DFT results

| crystal | symmetry | method | density of states within about 0.4 eV of the Fermi energy [states/eV per atom] |
|---|---|---|---|
| Li3Lu3Zn2Ag | P-62m | WC | 0.838 |
| γ''-Ni3Nb | - | PBEsol+SOC | 0.529 |